Calculated properties

cerium rhodium germanide (Ce2Rh3Ge5) in Ibam, orthorhombic was studied in r2SCAN, where its density equals 8.59 g/cm³, its energy above competing phases equals -20 meV/atom, its cohesive energy equals 5.23 eV/atom and its states at Fermi level equals 0.72 per eV per atom. uranium niobium boride (UNb3B6) in R3m, rhombohedral was studied in PBE, where its density equals 8.89 g/cm³, its energy above competing phases equals 57 meV/atom, its cohesive energy equals 7.16 eV/atom and its states at Fermi level equals 0.48 per eV per atom. Within r2SCAN, intermetallic K2InBi in P4_1, tetragonal is found to have a density of 4.03 g/cm³ and a cohesive energy of 1.98 eV/atom. sodium silver chromium oxide (NaAgCrO4) in Cmcm, orthorhombic was studied in r²SCAN+rVV10, where its density equals 4.40 g/cm³, its energy above competing phases equals 2 meV/atom and its cohesive energy equals 4.41 eV/atom. Within PBE, hafnium niobium tin boride (HfNbSnB) in P6_3mc, hexagonal is found to have a density of 9.48 g/cm³, an energy above competing phases of 47 meV/atom, a cohesive energy of 6.24 eV/atom and a states at Fermi level of 0.38 per eV per atom. yttrium chromium germanide (YCr2Ge2) in I4/mmm, tetragonal was studied in r2SCAN, where its density equals 6.22 g/cm³, its energy above competing phases equals -100 meV/atom, its cohesive energy equals 4.29 eV/atom and its states at Fermi level equals 0.42 per eV per atom. Within PBE, cesium lanthanum cadmium telluride (CsLaCdTe3) in Cmcm, orthorhombic is found to have a density of 5.07 g/cm³, an energy above competing phases of -20 meV/atom and a cohesive energy of 3.33 eV/atom. When it is measured, the density is 5.404 g/cm³ (orthorhombic, calculated from X-ray cell). Al5AuPo8 in P-42m, tetragonal was studied in r²SCAN+rVV10, where its density equals 7.08 g/cm³, its energy above competing phases equals 54 meV/atom and its cohesive energy equals 3.21 eV/atom. Within r2SCAN, C15 Bi2Cs is found to have a density of 7.81 g/cm³, a cohesive energy of 2.10 eV/atom and a states at Fermi level of 0.44 per eV per atom. titanium manganese germanide (TiMnGe) in P-62m, hexagonal was studied in r2SCAN, where its density equals 6.37 g/cm³, its energy above competing phases equals -100 meV/atom, its cohesive energy equals 4.51 eV/atom and its states at Fermi level equals 0.36 per eV per atom. Within r2SCAN, lanthanum titanium osmium oxide (LaTiOsO6) in P4_2/m, tetragonal is found to have a density of 6.76 g/cm³ and a cohesive energy of 6.35 eV/atom. AsS3 in C2 was studied in r²SCAN+rVV10, where its density equals 2.72 g/cm³, its energy above competing phases equals 29 meV/atom and its cohesive energy equals 3.15 eV/atom.